Compound	System	Functional	Remark	Shortest H–N distance between the molecule and the surface (H in the molecule, N in the surface) [angstrom]	Total Bader charge of the adsorbed molecule [e]
amorphous Si3N4 with 4.3 NH2 and 4.3 NH per nm², carrying the product of Ru(PhEt)(Et-chd) → Ru(PhEt)* + Et-chd	H2 adsorbed, supercell area of 1.16 nm²	r²SCAN+rVV10	includes a rearrangement of the surface; one patch of a glass that a learned potential made; the precursor's own reaction is doubtful; the reference surface relaxed to a lower form; the slab has a lower form	2.90	-0.01